crystal; space group; method; mean Bader charge (Tb) [e]; mean Bader charge (Cu) [e]; mean Bader charge (Al) [e]
tetragonal TbCu4Al8 intermetallic; I4/mmm; r2SCAN; 1.33; -1.48; 0.57